Simulation summary

With vdW-DF-C09, we obtain for rhombohedral TaHf2Se6 in R-3 (remark: doubtful: it includes the strain energy of another functional's geometry) a formation energy per atom of -1.16 eV/atom.
Calculations on Al3As2Sb in P63mc with r2SCAN+rVV10 (remark: doubtful: it includes the strain energy of another functional's geometry) yield a formation energy per atom of -0.43 eV/atom.
Calculations on LiNaPb2Cl6 in R3 with LAK (remark: doubtful: it includes the strain energy of another functional's geometry) yield a formation energy per atom of -1.78 eV/atom.
With HSE06 hybrid DFT, we obtain for tetragonal ZrAgCu2LiSe4 in P-42m a formation energy per atom of -0.90 eV/atom.
Calculations on monoclinic Ga2In2S3Se in Cm with SevenNet-0+D3(BJ) (machine-learned potential) yield a formation energy per atom of -0.62 eV/atom.
Calculations on hexagonal GaInSc4N2 in P-6m2 with r2SCAN meta-GGA yield a formation energy per atom of -1.36 eV/atom.
Calculations on orthorhombic ZrMgO3 in Pnma with r2SCAN meta-GGA yield a formation energy per atom of -3.31 eV/atom.
With DFT-LDA, we obtain for a freestanding sheet of triclinic AsNbO4 in P-1 (1 ML) (remark: doubtful: it includes the strain energy of another functional's geometry) a formation energy per atom of -2.25 eV/atom.
Calculations on tetragonal ZnSr2Ba in P4mm with HSE06 hybrid DFT (remark: doubtful: it includes the strain energy of another functional's geometry) yield a formation energy per atom of -0.08 eV/atom.
Calculations on tetragonal SnVTi in I4/mmm with PET-MAD-S 1.6 (machine-learned potential) yield a formation energy per atom of -0.23 eV/atom.
Calculations on rhombohedral Lu4Ca3O9 in R3 with BLYP (remark: doubtful: it includes the strain energy of another functional's geometry) yield a formation energy per atom of -3.43 eV/atom.
With PET-OMat-S+D3(BJ) (machine-learned potential), we obtain for tetragonal InAgSiSe4 in I-4 a formation energy per atom of -0.40 eV/atom.
Calculations on monoclinic SnPt2GeSe2 in P21 with DFT-LDA (remark: doubtful: it includes the strain energy of another functional's geometry) yield a formation energy per atom of -0.54 eV/atom.
With DFT (PBEsol), we obtain for NiCu5Al4 in Cm a formation energy per atom of -0.23 eV/atom.
Calculations on tetragonal MoLa2O6 in I41/acd with r2SCAN meta-GGA yield a formation energy per atom of -3.18 eV/atom.
Calculations on orthorhombic In4IrBa in Pmma with r2SCAN+SOC (remark: doubtful: it includes the strain energy of another functional's geometry) yield a formation energy per atom of -0.48 eV/atom.